Calculated properties

Au3C (space group R-3m) / r2SCAN / calculated density 12.97 g/cm³ / mean nearest-neighbor separation 2.129 angstrom / cell parameter a 6.021 angstrom / cell parameter along the c axis 7.377 angstrom / mean distance between the gold site and the 2 closest atoms 2.129 angstrom
Sr<sub>4</sub>BaTe<sub>5</sub> (space group No. 139) / r²SCAN+rVV10 / harmonic average of the effective mass of holes over crystal directions 0.382 mₑ
Cu<sub>2</sub>Al<sub>2</sub>Se<sub>3</sub>Te (space group No. 5) / PBEsol / lowest ω<sub>opt</sub>(Γ) (< 0 if imaginary) 59.54 1/cm
Cs<sub>5</sub>CuO<sub>2</sub>Te (space group No. 123) / r2SCAN / average volume per atom 37.8 Å³ per atom
Ag<sub>2</sub>CdSiS<sub>2</sub>Se<sub>2</sub> (space group No. 42) / HLE17 (remark: doubtful) / harmonic average of the effective mass of holes over crystal directions 0.885 mₑ
PtNiCuAl3 (space group P3m1), -1.2% uniaxial strain along [1-100] / PBEsol / average volume per atom 13.0 Å³ per atom
YAu2Si2 (space group I4/mmm) / r2SCAN / phonon-limited in-plane resistivity ρ<sub>ab</sub> at 300 K 18.94 micro-ohm cm / c-axis electron-phonon resistivity at 300 K 17.94 micro-ohm cm / electron-phonon coupling constant λ 0.399 / mean free path of electrons at 300 K 9.920 nm
La2ZnCu3 (space group Pmm2) / PBEsol / v<sub>L</sub> (polycrystal) 3.624 km/s / speed of sound (shear waves, polycrystal) 1.617 km/s / Debye temperature (elastic) 199.0 K
Ag<sub>2</sub>Ga<sub>3</sub>Al<sub>3</sub> (space group No. 155) / HSE06 / calculated band-gap energy 0.00 eV
Ca2SrZr2O7 (space group I4/mmm) / r²SCAN+D3(BJ) / electron effective mass m* 0.54 mₑ
Li<sub>2</sub>ClI (space group No. 122), +3% biaxial strain parallel to (001), zero out-of-plane strain / GW (G0W0@r²SCAN) / calculated smallest direct gap 6.846 eV
TiS2 (space group P63mc), +0.8% biaxial strain in the (0001) plane / r²SCAN+D3(BJ) / lowest ω<sub>opt</sub>(Γ) (< 0 if imaginary) 29.17 1/cm